r²SCAN gives Y4ZnSi3 in Pmm2 a volume per atom of 22.3 Å^3/atom.
r2SCAN with the coupling to phonons gives Ba2PdIn3 in Cm a γ (r2SCAN, with SOC correction if any) of 4.82 mJ/(mol K²).
GGA-PBEsol predicts that a ZrNbN(110) slab in P4/nmm has a workfunction of 3.74 eV.
r²SCAN gives MnOs in Pmma an E_f of -0.06 eV per atom.